| Compound | Space group | Case | Theory | Lowest optical phonon frequency at Γ (imaginary shown as negative) [cm⁻¹] |
|---|---|---|---|---|
| ordered Cd<sub>0.5</sub>Zn<sub>0.5</sub>Te | P-4m2 | (001) plane strained biaxially by -3%, remaining dimensions unchanged | PBE | 35.82 |
| GaAlP2 | P-4m2 | +1.5% biaxial strain in the (001) plane, other dimensions held | PBE | 92.84 |